Calculated properties

Ru(acac)(CO)2 adsorbed on Ru(10-11), acac: acetylacetonate by rev-vdW-DF2 (remark: this method missed its lab check) => formation energy referenced to solid Ru and gas-phase CH4, H2O and H2 5.60 eV
CHCHCHC adsorbed on Rh(111) precovered with 3.0 I per nm², 1.01 nm² cell by RPBE//rev-vdW-DF2 (remark: the same calculation in rev-vdW-DF2 missed its lab check on clean surfaces) => reaction energy of formation from gaseous CH4 and gaseous H2 5.51 eV, E_ads − E_ads(clean surface), positive if weaker 0.25 eV
substitutional N at the O site in low-density amorphous InGaZnO4 (ρ = 5.24 g/cm³), at an O site originally bonded to Ga at 1.82 Å, Zn at 1.90 Å, In at 2.11 Å, Fermi level at the conduction band minimum, against ½N2 and ½O2 by HISS (remark: a learned potential made the glass; not checked against measurements, and a related check on crystals missed; a single hole may be bound too weakly; one site in one model) => ΔEf (charge 0) 4.73 eV
SiOH adsorbed on the Mo (110) facet by optB88-vdW//rev-vdW-DF2 (remark: the same calculation in rev-vdW-DF2 missed its lab check) => formation energy w.r.t. H2O(g) + SiH4(g) + H2(g) -2.22 eV